Calculated properties

1. Ti₂AlC (P6₃/mmc), vacancy-assisted Zr migration, on Al's site, paired with a vacancy of Al: r2SCAN (remark: this method missed its lab check; an upper bound) activation energy of diffusion at a fixed vacancy concentration 0.87 eV
2. monoclinic HfO₂(001)/amorphous SiO₂ stack, O vacancy (charge 0; 0.7 Å into the monoclinic HfO2 from the interface; nearest its centre are Hf at 1.7 Å, Hf at 1.7 Å and O at 2.4 Å) in a stack: PBEsol on HSE06 geometries (remark: atoms' shifts narrowly missed their lab check; one small model of the interface) initial-state O 1s binding-energy shift caused by the defect (one atom 2.8 Å from the defect's centre) 0.15 eV, initial-state Si 2p binding-energy shift caused by the defect (one atom 2.9 Å from the defect's centre) 0.05 eV, initial-state O 1s binding-energy shift caused by the defect (one atom 2.9 Å from the defect's centre) 0.07 eV, initial-state Si 2p binding-energy shift caused by the defect (one atom 3.0 Å from the defect's centre) 0.23 eV, initial-state O 1s binding-energy shift caused by the defect (one atom 3.1 Å from the defect's centre) 0.04 eV, initial-state O 1s binding-energy shift caused by the defect (one atom 3.3 Å from the defect's centre, the lower in value of 2 sorts there) -0.08 eV
3. MgZnO₂ (space group 26, Pmc2₁) with an Al concentration of 6.6×10²⁰ cm⁻³ on Mg sites (3.12% of them), ordered alloy, periodic array of neutral dopants, at the undoped r2SCAN lattice, no spin-orbit coupling: r2SCAN (remark: the same calculation in HSE06 missed its lab check) calculated change in the band gap (undoped host with as many electrons in jellium) -0.014 eV, rise of the absorption edge (undoped host with as many electrons in jellium) 0.747 eV, optical effective mass (undoped host with as many electrons in jellium) 0.438 m_e, unscreened plasma energy (undoped host with as many electrons in jellium) 1.44 eV
4. α-cristobalite SiO2(101) with 4.9 single silanols per nm², band of the rock of CH3 bonded to Si (mixed with the antisymmetric Si-C stretch of CH3 bonded to Si; the 2nd highest in wavenumber of 3 such; 2 modes per cell) at the reacting site before the step O-SiMe3* + MgCp2 → O-Mg(C5H5)* + Si(C5H5)Me3 (earlier: SiMe3(NMe2) binds at O-H and loses NMe2 as HNMe2), 1.6 nm² cell: rev-vdW-DF2 (remark: not checked against measurements) infrared intensity (per cell, field normal to the surface) 0.2 km/mol
5. single Hf atom on freestanding 1H-NbS₂ monolayer with an S divacancy formed by removing the top and bottom S atoms of one column: rev-vdW-DF2 (remark: the same calculation in r2SCAN+rVV10 missed its lab check) energy relative to the free atom (at the transition state for passing through) -5.61 eV, energy relative to bulk Hf (at the transition state for passing through) 0.87 eV, energy relative to an adatom on the pristine sheet (at the transition state for passing through) 2.11 eV
6. gas-phase proton-transfer reaction BBr₃ + PH₃ → BBr₂PH₂ + HBr: PW6B95-D3(BJ)//ωB97X-D3(BJ) reaction enthalpy at 298 K 45.0 kJ/mol
7. indium monophosphide, Ni_In center, in its lowest form at each charge: DD-r²SCAN relaxation volume (charge 0) -19.1 Å³, slope of the formation energy with tensile biaxial strain in the (001) plane (charge 0) 77 meV/%, slope of the formation energy with tensile strain under uniaxial stress along [110] (charge 0) 38 meV/%
8. SiFN(CH₃)₂(a) → N(CH₃)₂(a) + SiF(a), CoSi₂(110), Co/Si termination: harmonic transition-state theory on r²SCAN+rVV10//rev-vdW-DF2 (remark: the same calculation in rev-vdW-DF2 missed its lab check on barriers; the surface itself rearranges) log10 of the forward rate constant in s⁻¹ (200 °C) 8.5, log10 of the forward rate constant in s⁻¹ (300 °C) 9.4, log10 of the forward rate constant in s⁻¹ (400 °C) 10.1
9. the reaction HCOOH* → HCOO* + H* on Ir(211) precovered with 12.8 F per nm², 1.09 nm² cell: rev-vdW-DF2 (remark: this method missed its lab check on clean surfaces' barriers; the barrier may be too high, as the path starts above the reactants' lowest state; the layer rearranges into a higher form than its reference, and a lower one may exist) activation barrier from the adsorbed reactant 1.92 eV, reverse activation barrier from the separately adsorbed products 1.18 eV, energy of the transition state relative to the gas-phase reactant 0.77 eV, energy of the transition state less that on the clean surface, both relative to the gas 1.64 eV
10. product complex of the gas-phase protolysis Mo((CH3)3CN)2(N(CH3)2)2 + H2O2 → Mo((CH3)3CN)2(N(CH3)2)(OOH) + HN(CH3)2, singlet: ωB97X-D3(BJ) entropy at 298 K and 1 bar relative to the separated reactants -183.1 J/(mol K), N-H distance (additional bond between the two reactants) 1.63 Å, N-H Mayer bond order (additional bond between the two reactants) 0.16, total Hirshfeld charge on the first reactant's atoms 0.19 e
11. polar orthorhombic (Pca21) Hf0.5Zr0.5O2 with Sr on 6.25% of the cation sites and compensating vacancies on 3.12% of the O sites, clamped to the polar phase's (111) plane at -2% biaxial strain, in its own lowest orientation, one quasi-random Hf15Zr15Sr2O62 cell: r2SCAN (remark: not checked against measurements) shortest edge of the pseudocubic cell 5.035 Å, middle edge of the pseudocubic cell 5.108 Å, longest edge of the pseudocubic cell 5.248 Å
12. gas-phase reaction WCl5 + Si(NH2)(OSiH3)3 → W(NHSi(OSiH3)3)Cl4 + HCl, second reactant: a molecular model of an amino group on oxide; surface modeled: silicon oxynitride: ωB97X-D3(BJ) reaction entropy at 298 K and 1 bar -58.3 J/(mol K), zero-point contribution to the reaction enthalpy -7.0 kJ/mol
13. interstitial metal atom, Ti, in a-SiN:H with hydrogen concentration of 20 at.%, Fermi level at mid-gap: PBEsol on r²SCAN geometries (remark: not checked against measurements; the glass is a bond-switching model; no lower charge was tried) most stable charge state 1 e
14. monoclinic hafnium dioxide, Cr_Hf center, charge -1, 3 unpaired electrons: r2SCAN distance from Cr to O (the 7th nearest O) 2.71 Å, stretching force constant between Cr and O (the 7th nearest O) -1.4 eV/Å²
15. S vacancy near the interface of a-Al₂O₃ on ML MoS₂, 1.5 Å into the monolayer MoS2 from interface 1, at a site bonded to 3 Mo: HSE06+D3(BJ) (remark: one site in one model; shallow levels aren't counted; a broken-symmetry spin state) stable charge with the Fermi level at the VBM of monolayer MoS2 1 e, stable charge with the Fermi level at the CBM of monolayer MoS2 -2 e
16. amorphous indium-zinc oxide (2:1 In:Zn), O atom (neighbours In at 2.08 Å (which has 6 O), In at 2.08 Å (6 O), In at 2.15 Å (6 O); 3.44 Å from the defect) at an O vacancy holding one H (charge +1; as H on metal; the missing O was bonded to 3 In; nearest metals In at 2.0 Å, In at 2.3 Å, In at 3.4 Å, In at 3.6 Å and In at 3.8 Å): HSE06 ΔSCF on r²SCAN geometries (remark: not checked against measurements; a learned potential made the glass; without the cell's charged background, about 0.2 eV higher per unit of positive charge) core-level O 1s binding-energy shift (relative to its element's mean in the defect-free film) -0.46 eV